Simulation summary

Q: What does r2SCAN+rVV10 give for FrHgCmSe3 (space group Cmcm)?
A: The EFG Vzz (Hg) is -19.6 ×10²¹ V/m², the mercury electric field gradient (EFG) asymmetry parameter is 0.22, the magnitude of e²qQ/h at the Hg site is 183 MHz and the highest Hg NQR frequency is 92.4 MHz.

Task: estimate the r2SCAN+rVV10 result for IrMnSe4 (space group P2/m).
Answer: EFG Vzz (Ir) -9.41 ×10²¹ V/m² and iridium electric field gradient (EFG) asymmetry parameter 0.36

Q: What does r2SCAN with HSE06 band edges give for Ti-site Al in Ti3Ba4O10 (space group Fmm2) (site 8c at 0 0.14 0.49, in the growth that favours it most)?
A: The ΔEf(q = 0) with the Fermi energy at the VBM is 1.52 eV.

Q: What does r²SCAN give for AuPd2W (space group R-3m)?
A: The EFG Vzz (Au) is 13.3 ×10²¹ V/m², the gold electric field gradient (EFG) asymmetry parameter is 0.00, the magnitude of e²qQ/h at the Au site is 176 MHz and the highest Au NQR frequency is 87.8 MHz.

Task: estimate the HSE06 + SOC result for electrons in TiRhAs (space group F-43m).
Answer: maximum PF/τ at 300 K 28 ×10¹⁰ W/(m K² s), maximum PF/τ at 600 K 71 ×10¹⁰ W/(m K² s) and maximum PF/τ at 900 K 97 ×10¹⁰ W/(m K² s)

Task: estimate the r2SCAN+rVV10 result for GaPtSrBa (space group R3m).
Answer: EFG Vzz (Pt) 27.8 ×10²¹ V/m² and platinum electric field gradient (EFG) asymmetry parameter 0.00

Q: What does r2SCAN with HSE06 band edges give for Si-site Al in barium silicofluoride (space group R-3m) (in the growth that favours it most) (remark: further charges may be stable)?
A: The ΔEf(q = 0) with the Fermi energy at the VBM is 0.68 eV and the ΔEf(q = -1) with the Fermi energy at the VBM is 3.24 eV.

Task: estimate the r2SCAN+rVV10 result for CdSbP (space group C2).
Answer: one-dimensional r.m.s. amplitude of vibration of cadmium atoms at 298 K 0.133 Å, one-dimensional r.m.s. amplitude of vibration of antimony atoms at 298 K 0.102 Å and one-dimensional r.m.s. amplitude of vibration of phosphorus atoms at 298 K 0.101 Å